First-principles data

Hf(CH3O)(MeCp) adsorbed on Hf/N-terminated HfN(100) was studied in rev-vdW-DF2, where its shortest bond from adsorbate Hf to surface N equals 2.12 Å, its shortest bond from adsorbate Hf to surface Hf equals 3.12 Å, its shortest bond from adsorbate O to surface Hf equals 2.20 Å, its longest Hf-C bond length within the adsorbate equals 2.54 Å, its longest C-C bond length within the adsorbate equals 1.50 Å and its Hf-O bond length within the adsorbate equals 2.07 Å.